Simulation summary

When Br6CaTi (space group R-3) is calculated with GGA-PBEsol, the mass density is 4.087 g/cm^3, the average nearest-neighbor distance is 2.549 Å, the cell length a is 6.628 Å, the c-axis lattice parameter is 18.18 Å and the d_avg (Br site to first-shell neighbours) is 2.501 Å.

We ran GGA-PBEsol on AgAl2CuHg4 (space group R-3m) and found that its mass density is 11.39 g/cm^3, its average nearest-neighbor distance is 2.786 Å, its cell length a is 4.569 Å, its c-axis lattice parameter is 24.86 Å and its mean distance d_avg of the 14 nearest atoms from the Hg site is 3.100 Å.

We ran r2SCAN+D3(BJ) on Mo3S7TeZr (space group Pm) and found that its mass density is 5.121 g/cm^3, its average nearest-neighbor distance is 2.451 Å, its cell length a is 5.754 Å, its lattice parameter b is 3.304 Å, its c-axis lattice parameter is 12.47 Å and its ∠(a, c) of the conventional cell is 90.43 degrees.

When Hf2FeN (space group R3m) is calculated with r²SCAN, the mass density is 12.26 g/cm^3, the average nearest-neighbor distance is 2.360 Å, the cell length a is 3.142 Å, the c-axis lattice parameter is 20.29 Å and the mean distance d_avg of the 12 nearest atoms from the Fe site is 2.936 Å.

When NbS6SnZr (space group P-31c) is calculated with r2SCAN+D3(BJ), the mass density is 4.120 g/cm^3, the average nearest-neighbor distance is 2.501 Å, the cell length a is 6.321 Å, the c-axis lattice parameter is 11.54 Å and the mean distance d_avg of the 6 nearest atoms from the Zr site is 2.566 Å.

When LiNi2 (space group Imma) is calculated with r²SCAN, the mass density is 6.476 g/cm^3, the average nearest-neighbor distance is 2.302 Å, the cell length a is 3.956 Å, the lattice parameter b is 4.751 Å, the c-axis lattice parameter is 6.783 Å and the mean distance d_avg of the 12 nearest atoms from the Li site is 2.519 Å.

We ran r²SCAN on CuInSn (space group I-4m2) and found that its mass density is 7.715 g/cm^3 and its average nearest-neighbor distance is 2.749 Å.

When N5O2Sc3Ta2 (space group I4/mmm) is calculated with r²SCAN, the mass density is 6.618 g/cm^3, the average nearest-neighbor distance is 2.040 Å, the cell length a is 4.015 Å, the c-axis lattice parameter is 18.64 Å and the d_avg (Sc site to first-shell neighbours) is 2.607 Å.

We ran rev-vdW-DF2 on N2O2Te3 (space group C2/c) and found that its mass density is 5.968 g/cm^3, its average nearest-neighbor distance is 1.986 Å, its cell length a is 19.39 Å, its lattice parameter b is 3.841 Å, its c-axis lattice parameter is 6.646 Å and its ∠(a, c) of the conventional cell is 95.41 degrees.

When AlCl6La (space group C2) is calculated with HSE06+D3, the mass density is 2.687 g/cm^3, the average nearest-neighbor distance is 2.388 Å, the cell length a is 6.724 Å, the lattice parameter b is 11.69 Å, the ∠(a, c) of the conventional cell is 111.6 degrees and the mean distance d_avg of the 6 nearest atoms from the La site is 2.791 Å.

We ran r²SCAN on Hf4N6NbW (space group Amm2) and found that its mass density is 13.33 g/cm^3, its average nearest-neighbor distance is 2.216 Å, its cell length a is 5.520 Å, its lattice parameter b is 9.182 Å, its c-axis lattice parameter is 5.284 Å and its mean distance d_avg of the 6 nearest atoms from the W site is 2.209 Å.

When B4GaMn2W (space group Pmmm) is calculated with GGA-PBEsol, the mass density is 9.323 g/cm^3, the average nearest-neighbor distance is 1.958 Å, the cell length a is 2.986 Å, the lattice parameter b is 3.033 Å, the c-axis lattice parameter is 7.996 Å and the mean distance d_avg of the 2 nearest atoms from the Ga site is 2.146 Å.